(001) cubic scandium mononitride surface, t_film = 6.7 Å by PBEsol -> average nearest-neighbor distance 2.182 Å, distance between the top and bottom atomic planes of the slab 4.380 Å, shortest interatomic distance 2.175 Å